Calculated properties

Cs2PbSnCl6 [#83], -2% uniaxial strain along [110]; DFT (PBE); me* 0.27 mₑ
Ba2SnZrO6 [P4/mmm]; DFT (PBEsol); me* 0.31 mₑ